When an O atom (bonded to 3 Ga; 2.52 Å from the defect) at an O vacancy (charge +2; the missing O was bonded to 3 Ga; nearest metals Ga at 2.0 Å, Ga at 2.0 Å, Ga at 2.3 Å, Ga at 2.8 Å and Ga at 3.0 Å) in amorphous In-Ga oxide (In:Ga = 1:5) is calculated with r2SCAN (remark: not checked against measurements; a learned potential made the glass; without the cell's charged background, about 0.2 eV higher per unit of positive charge; with the core hole its sign may differ), the initial-state O 1s binding-energy shift (relative to its element's mean in the defect-free film) is 0.53 eV and the initial-state O 1s binding-energy shift (relative to the same atom without the defect) is 0.38 eV.

We ran HSE06 on interstitial oxygen near the interface between amorphous HfO2 and the underlying amorphous InGa3Zn2O8 (0.7 Å from interface 1 in a-HfO2, bonded to 2 O for q = +2 and to 2 Hf + 2 Zn for q = -2) (remark: one site in one model; a metastable level; includes a wider rearrangement of the stack; not converged with the cell's size; this method missed its lab check) and found that its transition level above valence band of amorphous InGa3Zn2O8 (0/-1) is 2.39 eV, its transition level below conduction band of amorphous InGa3Zn2O8 (0/-1) is 0.47 eV, its transition level above valence band of amorphous HfO2 (0/-1) is 1.83 eV and its transition level below conduction band of amorphous HfO2 (0/-1) is 3.72 eV.

We ran HSE06 on r²SCAN geometries on an O atom (bonded to 2 In and 1 Ga; 2.90 Å from the defect) at an O vacancy holding one H (charge +1; as H on metal; the missing O was bonded to 2 In and 1 Ga; nearest metals Ga at 1.9 Å, In at 2.1 Å, In at 2.7 Å, In at 3.3 Å and In at 3.5 Å) in a-In-Ga-O (cation ratio In:Ga = 2:1) (remark: such values missed their lab check; a learned potential made the glass) and found that its quadrupole coupling C_Q of ¹⁷O is 4.89 MHz.

We ran G0W0 from r²SCAN + r²SCAN relaxation energies on platinum substituting for barium in rhombohedral BaTiO3 (remark: spin-orbit coupling matters here, and is left out; less sure for a partly filled d or f shell; a charge may not be stable; the host's gap is unsure; not converged with the cell's size; not checked against measurements) and found that its transition level above valence band (+2/+1) is 1.36 eV and its transition level above valence band (+1/0) is 1.60 eV.

We ran r²SCAN on r²SCAN+rVV10 geometries on a surface Al atom (bonded to 3 N; 2.1 Å below the adsorbate-free surface's top heavy atom) beside reacted GaMe3 (split into C2H6Ga (on Al and F) and CH3 (on Al)) on AlN (0001) face with adsorbed fluorine (F/top-layer Al atomic ratio = 0.75) (adsorbed at an areal density of 1.00/nm²) (remark: the slab has an unscreened polarization field; other products may be lower) and found that its Bader charge of Al (ground state) is 2.37 e and its Bader charge of Al (with the core hole, counting its charge) is 2.58 e.

We ran optB88-vdW on rev-vdW-DF2 geometries on an ordered monolayer of the thiol C11H25NS (R-SH → RS* + H*, R = 11-aminoundecyl, H* on a surface anion) on bare rutile SnO2(110) (4.66 molecules per nm², 2 per cell) (remark: not checked against measurements; sensitive to the slab's thickness) and found that its reaction energy per molecule (from the uncoated surface and the gas, negative if favourable) is -2.59 eV.

When interstitial oxygen near the interface between amorphous Al2O3 and the underlying amorphous InGaZn4O7 (6.4 Å from interface 2 in a-InGaZn4O7, bonded to 3 In for q = 0 and to 3 In for q = -2) is calculated with HISS (remark: one site in one model; includes a wider rearrangement of the stack; the defect moves or rebonds away from this site; not converged with the cell's size; its depth differs with its charge; the same calculation in HSE06 missed its lab check), the transition level above valence band of amorphous InGaZn4O7 (0/-2) is 2.40 eV.

We ran r2SCAN on Ag on Al's site in α-Al2O3 in R-3c (net spin 2 μB at charge 0 and 1 μB at charge -1) (remark: such values missed their lab check) and found that its relaxation energy (charge 0, from the geometry of charge -1) is 1.04 eV, its Huang Rhys factor (charge 0, from the geometry of charge -1) is 19, its effective phonon energy (charge 0, along the 0/-1 configuration coordinate) is 43 meV, its relaxation energy (charge -1, from the geometry of charge 0) is 1.13 eV, its Huang Rhys factor (charge -1, from the geometry of charge 0) is 21 and its effective phonon energy (charge -1, along the 0/-1 configuration coordinate) is 43 meV.

We ran HSE06 on Y- and V-codoped o-ZrO2 (Pca2₁), Y at 6.25% and V at 6.25% of the cation sublattice (unstressed, disorder represented by a single Zr28Y2V2O64 quasirandom cell) (remark: not checked against measurements; the polar phase is strongly distorted) and found that its computed band gap (counting any defect levels) is 3.70 eV.

When an N atom (in C4H13N2OSn; bonded to 2 C and Sn) of the adsorbed product of the step O-Sn(NMe2)3* + H2O → O-Sn(NMe2)2(OH)* + HNMe2 (earlier: Sn(NMe2)4 binds at O-H and loses NMe2 as HNMe2) on InGaZnO4 (amorphous, 6.9 surface OH per nm²) (adsorbed at an areal density of 0.86/nm²) is calculated with r²SCAN on r²SCAN+rVV10 geometries (remark: one small patch, and a learned potential made the glass; the surface is metastable, as it has a lower form; the product may have lower forms), the Bader charge of N (ground state) is -1.24 e, the Bader charge of N (with the core hole, counting its charge) is -1.18 e and the adsorbate's gain of Bader electrons with the core hole (which overstates the charge transfer) is 0.21.

When a surface Ru atom (bonded to 3 H and 9 Ru, and to Al of the adsorbate; 0.1 Å above the adsorbate-free surface's top heavy atom) beside intact adsorbed AlMeCl2 on H/Ru(0001) (1 ML, fcc hollow) (adsorbed at an areal density of 0.99/nm²) is calculated with r²SCAN ΔSCF on r²SCAN+rVV10 geometries (remark: its lab check passed, but had no case like this), the core-level Ru 3d5/2 binding energy (from the Fermi level, calibrated to one measured line) is 279.76 eV, the core-level Ru 3d5/2 binding-energy shift (relative to the substrate's own line) is -0.24 eV, the initial-state part of the Ru 3d5/2 shift (relative to the substrate's own line) is -0.25 eV and the final-state (screening) part of the Ru 3d5/2 shift (relative to the substrate's own line) is 0.01 eV.

When a single Ge adatom on bare CoSi2(111), ending in a Si-Co-Si trilayer is calculated with transition-state theory on rev-vdW-DF2 with r²SCAN+rVV10's prefactor (remark: the same calculation in r2SCAN+rVV10 missed its lab check on barriers), the rate per path of hopping in the easiest direction (25 °C) is 240 s⁻¹, the rate per path of hopping in the easiest direction (100 °C) is 25000 s⁻¹, the rate per path of hopping in the easiest direction (250 °C) is 4.9e+06 s⁻¹ and the rate per path of hopping in the easiest direction (400 °C) is 9.1e+07 s⁻¹.

When an ordered monolayer of the amine C18H39N (R-NH2 → RNH2*, R = octadecyl) on bare Ti(0001) is calculated with rev-vdW-DF2 (remark: this kind of calculation missed its lab check; r2SCAN+rVV10's magnetism here may be an artefact; at one density or more, without spin, though the layer may be magnetic), the packing density with the lowest energy per molecule (out of 3.85, 4.49 and 5.39) is 3.85 molecules/nm².

When the reaction Al(CH3CH(CH2)CH3)(acac)* → Al(CH3CH(CH2)CH3)* + acac* on Al/Cu-terminated η2-CuAl(001) (axes b < c < a) (acac: acetylacetonate) is calculated with r²SCAN+rVV10//rev-vdW-DF2 (remark: this method puts whole depositions too far uphill), the reaction energy (each species adsorbed separately) is 1.46 eV.

We ran HSE06 on an As dangling bond (backed by one Al, one Ga and one In) with added Br near the interface of Al2O3 on As-terminated In0.5Ga0.5As(001) (in In0.5Ga0.5As, 0.8 Å from the lower As-terminated In0.5Ga0.5As(001)/Al2O3 interface (no. 2)) (remark: one site in one model; the passivant doesn't stay bonded at the defect; the defect moves or rebonds away from this site; this method missed its lab check) and found that its isotropic As-75 hyperfine coupling of the atom with the most spin (charge state -1) is 486.6 MHz.

When ordered N-for-Si substitution (1 per 16 Si sites) in Si in Fd-3m, #227 (charge-neutral Si15N cell with R3m symmetry, sheared on the (111) plane in the [11-2] direction, remaining stresses relaxed to zero) is calculated with r2SCAN (remark: the structure may change to another form before the highest stress; the cell distorts with no load, and only one orientation of that was followed), the strain energy (at 16.6% shear strain) is 51.8 meV/atom, the strain energy (at 20.1% shear strain) is 68.9 meV/atom, the strain energy (at 23.6% shear strain) is 88.9 meV/atom, the strain energy (at 27.1% shear strain) is 111.3 meV/atom, the strain energy (at 30.6% shear strain) is 135.6 meV/atom and the strain energy (at 34.1% shear strain) is 160.6 meV/atom.

When an O atom (bonded to 3 In and 1 Zn; 2.92 Å from the defect) at an O vacancy with two H 4.3 Å away (charge 0; as two H on metals; the missing O was bonded to 4 In; the metals nearest to the vacant site are In at 2.2 Å, In at 2.7 Å, In at 2.7 Å, In at 2.9 Å and Zn at 3.0 Å) in amorphous In-Zn oxide (In:Zn = 1:2) is calculated with LAK on r²SCAN geometries (remark: such values missed their lab check; a learned potential made the glass; includes a lasting rearrangement of the glass), the quadrupole coupling C_Q of ¹⁷O is 2.45 MHz.

When the reaction N-H* + ZrCp(NMe2)3 → N-Zr(C5H5)(NMe2)2* + HNMe2 (first ligand exchange) on TiN(111) capped by a complete NH layer occupying the next N layer's sites (0.93 nm² supercell) is calculated with r²SCAN+rVV10 (remark: not checked against measurements), the adsorption energy before reaction (negative if bound) is -0.96 eV, the reaction energy (from the separated reactants to the separated products) is -0.57 eV and the reaction energy (from the separated reactants to the adsorbed products, before desorption) is 0.38 eV.

We ran r²SCAN ΔSCF on r²SCAN+rVV10 geometries on a C atom (in a molecule with no bond to the surface; bonded to 3 H and C; one of 3 alike) of intact adsorbed AsEt3 on silanol-terminated SiO2 (α-cristobalite, (101) face) with 4.9 single ≡Si–OH sites per nm² (adsorbed at an areal density of 0.61/nm²) (remark: its lab check passed, but had no case like this) and found that its core-level C 1s binding energy (from the vacuum level of the adsorbate-free surface, calibrated to one measured line) is 290.15 eV.

We ran HSE06 (partly with r²SCAN force constants) + T-matrix and Boltzmann transport on potassium substituting for zinc in wurtzite ZnO in P6_3mc, #186 (q = -1, n_def = 1 × 10²⁰ cm⁻³, no scattering by free carriers) (remark: the same calculation in r2SCAN missed its lab check on dopants that give free carriers; the defect's scattering is probably a little low) and found that its mean phonon-defect scattering rate from the force-constant change alone (1.5 THz) is 14 ns⁻¹, its mean phonon-defect scattering rate from the force-constant change alone (2 THz) is 110 ns⁻¹, its mean phonon-defect scattering rate from the force-constant change alone (3 THz) is 56 ns⁻¹ and its mean phonon-defect scattering rate from the force-constant change alone (4 THz) is 48 ns⁻¹.

We ran HSE06 on r²SCAN geometries on a Zn atom (bonded to 4 O; 3.60 Å from the defect) at an O vacancy with one H 3.7 Å away (charge -1; as H on metal; the missing O was bonded to 1 In and 2 Zn; the metals nearest to the vacant site are Zn at 1.7 Å, In at 1.8 Å, Zn at 1.8 Å, Zn at 3.0 Å and In at 3.4 Å) in a-In-Zn-O (cation ratio In:Zn = 2:1) (remark: such values missed their lab check; a learned potential made the glass; it may ionize in a larger cell; metals trap two of the electrons, and in HSE06 such forms are almost never as stable as charge +1) and found that its quadrupole coupling C_Q of ⁶⁷Zn is -30.6 MHz.

We ran PBEsol on HSE06 geometries on lanthanum substituting for zirconium in zircon-type ZrSiO4 (charge 0, spin 1/2, about C1 symmetry, nucleus: O with 1 Si at 1.66 Å and 2 Zr at 2.21 to 2.30 Å, 2.27 Å from the atom with the most spin) (remark: the defect's images may have set the spin's place; the sign means little, as η is near 1) and found that its quadrupole coupling eQVzz/h of ¹⁷O is 3.38 MHz.

We ran RPBE on rescaled r²SCAN geometries on a freestanding 0.66 nm (100) film of CoSi in P2_13, #198 (12 atomic layers, Co/Si termination on both surfaces, each cut 0.87 Å above the next Co/Si layer, ordered Cl adlayer on the top surface at 5.2 atoms/nm², T = 300 K, transport along the higher-conductance in-plane <100> direction) (remark: not checked against measurements; a lower magnetic state may have been missed; functionals differ widely on its moments) and found that its ballistic conductance per width is 2.25 G₀/nm, its ballistic conductance per cross-sectional area is 0.261 ×10¹⁵ S/m², its ratio to the bulk's ballistic conductance per area is 3.47, its ratio to the bulk's conductivity (at the same constant relaxation time) is 2.61 and its share of the ballistic conductance in the majority spin channel is 77 %.

When monoclinic (P21/c) ZrO2 with Ga on 12.5% of the cation sites and compensating vacancies on 3.12% of the O sites (clamped to the polar phase's (001) plane at 0% biaxial strain, in its own lowest orientation, one quasi-random Zr28Ga4O62 cell) is calculated with r²SCAN+rVV10 (remark: not checked against measurements; the polar phase is strongly distorted), the energy relative to the polar Pca21 film is -9.2 meV per formula unit.